Calculated properties

hexagonal BaMg6Zn4 (space group P-6m2, no. 187), In atom occupying a Zn lattice site (8-fold site), 1 of 12 replaced / DFT (r2SCAN) / substitution energy -0.39 eV
orthorhombic Y5Ir2Sb (space group Fmmm, no. 69), neutral vacant Sb site, 32-atom simulation cell, with respect to the elemental phases / DFT (PBEsol) / defect formation energy 3.20 eV
tetragonal ordered In0.4Ga0.6N (space group I-4m2, no. 119), neutral Cu interstitial, periodic cell with 50 atoms / DFT (r2SCAN) / largest shift of a host atom 0.132 Å
monoclinic Li5CuO4 (space group C2/m, no. 12), neutral Li-on-Cu antisite defect, 40-atom simulation cell, with respect to the elemental phases / DFT (PBEsol) / defect formation energy 1.06 eV
monoclinic SnCl2 (space group C2/m, no. 12), two-dimensional structure, 2L / optB86b-vdW / electron affinity 3.94 eV
rhombohedral Hf2CSe (space group R3m, no. 160), Zr atom occupying a Hf lattice site (site 1 of 2), 1 of 14 replaced / DFT (r2SCAN) / lattice constant a 3.419 Å / lattice constant c 18.81 Å / mean distance from the doped site to its 3 nearest neighbours 2.385 Å / change in volume per atom 0.305 %
tetragonal PdPt3Ni4Ge2Ti2 (space group I4mm, no. 107) / optPBE-vdW (remark: doubtful: it includes the strain energy of another functional's geometry) / energy of formation -0.40 eV per atom
trigonal V4Cr2Mn3 (space group P-3m1, no. 164), (11-20) slab, thickness t = 8.0 Å / HSEsol / density of states within about 0.2 eV of the Fermi level 0.553 states/eV per atom
CaCuAs (space group P-6m2), (11-20) surface, 4.1 Å film / DFT (r2SCAN) / ionization potential 3.40 eV
Mo2RuTe4 (space group P-1), (001) surface, 14.1 Å film / hybrid DFT (HSE06) / electron affinity 4.53 eV
ZrAuGe2 (space group P4/mmm), neutral Zr vacancy, 32-atom cell / DFT (PBEsol) / density of states within about 0.4 eV of the Fermi level 0.484 states/eV per atom
Al2O3 (space group Cmc21), (100) surface, 9.7 Å film / hybrid DFT (HSE06) / calculated smallest direct gap 4.042 eV [experiment: bulk Al2O3 (α, R-3c): band gap = 8.8 eV (direct)]